Calculated properties

Calculations on a neutral N interstitial in Ta3MoS6Se2 (space group Imm2) (24-atom cell) with DFT (LDA) yield a density of states N(E) averaged over approximately E_F ± 0.4 eV of 0.368 states/eV per atom.

With r²SCAN+SOC, we obtain for the Al6Au2Pd (1 0 0) surface (space group Immm) (8.5 Å film) a surface energy γ of 1.40 J/m².